Q: What does r2SCAN with HSE06 band edges give for a P dopant on a Si site (P(Si)) in Y₃CuSiS₇ (P6₃) (in the growth limit that most favours this defect) (remark: further charges may be stable)?
A: The defect formation energy at mid-gap is 0.32 eV.